Simulation summary

PBEsol+SOC run on LiCeCu2P2 (space group P-3m1), (11-20) surface, 5.9 Å film finished: surface formation energy = 1.34 J/m²
HSE run on PdZn₃Pu₂ (space group R-3m) (remark: not the ground state) finished: calculated energy gap = 0.00 eV
BEEF-vdW run on NiPdLaSb₂ (space group P4/nmm), (100) surface plane, 4.6 Å film finished: electronic density of states near the Fermi level (within about 0.2 eV) = 0.572 states/eV per atom
r²SCAN run on AuSn4 (space group I41/a), (110) surface, 8.8 Å film finished: average nearest-neighbor distance = 2.813 angstrom, extent of the slab's atomic coordinates along the surface normal = 7.043 angstrom, shortest interatomic distance = 2.750 angstrom